Calculated properties

r2SCAN predicts that Cu<sub>4</sub>TiTe<sub>4</sub> [I-42m] (+1.5% uniaxial strain along [110]) has a cell volume per atom of 23.9 Å3/atom.

LDA predicts that Ba<sub>2</sub>Sc<sub>2</sub>O<sub>5</sub> [P4/mmm] (remark: without LO-TO splitting) has a highest optical phonon frequency at Γ of 769 1/cm.